First-principles data

We ran r2SCAN meta-GGA on orthorhombic Mg<sub>3</sub>Au<sub>2</sub>In (Pmc2<sub>1</sub>, orthorhombic) and found that its V/N is 19.6 Å3/atom.
We ran r2SCAN meta-GGA on Ni3As2Se2 (C2/m) and found that its V/N is 15.8 Å3/atom.
We ran r2SCAN meta-GGA on Fr2KAuF6 (Fm-3m) and found that its V/N is 20.5 Å3/atom.
We ran r2SCAN+rVV10 on tetragonal MgIn<sub>15</sub>Bi<sub>4</sub> (P4/mmm, tetragonal) and found that its V/N is 27.2 Å3/atom.
When tetragonal ordered Ta<sub>0.5</sub>Nb<sub>2.5</sub>W (I4/mmm, tetragonal) is calculated with r2SCAN meta-GGA, the V/N is 17.4 Å3/atom.
When cubic HfNiPtGa (F-43m, cubic) is calculated with r2SCAN meta-GGA, the V/N is 15.2 Å3/atom.
When monoclinic Rb<sub>2</sub>NaTlBr<sub>4</sub> (P2/m, monoclinic) is calculated with r2SCAN+rVV10, the V/N is 35.5 Å3/atom.
We ran r2SCAN meta-GGA on CaAu3Ga2 (C2/m) and found that its V/N is 19.8 Å3/atom.
We ran r2SCAN+U on CdGaWO5 (C2/c) and found that its V/N is 13.3 Å3/atom.
When monoclinic La<sub>3</sub>Ag<sub>8</sub>Al<sub>3</sub> (C2/m, monoclinic) is calculated with r2SCAN meta-GGA, the V/N is 21.5 Å3/atom.
When orthorhombic Ba<sub>2</sub>InAlSe<sub>5</sub> (Cmc2<sub>1</sub>, orthorhombic) is calculated with r2SCAN+rVV10, the V/N is 28.5 Å3/atom.
When tetragonal Cs<sub>2</sub>PtNpO<sub>6</sub> (I4/mmm, tetragonal) is calculated with r2SCAN meta-GGA, the V/N is 18.8 Å3/atom.
We ran r2SCAN meta-GGA on monoclinic Y<sub>2</sub>Ag<sub>2</sub>Zn<sub>3</sub> (C2/m, monoclinic) and found that its V/N is 19.8 Å3/atom.
When Br₆Li₂PuRb (R3, #146) is calculated with r2SCAN+rVV10, the V/N is 29.6 Å3/atom.
When hexagonal ZrNi<sub>4</sub>B (P6/mmm, hexagonal) is calculated with r2SCAN meta-GGA, the V/N is 11.5 Å3/atom.
We ran r2SCAN meta-GGA on cubic CaYMgZn (F-43m, cubic) and found that its V/N is 25.9 Å3/atom.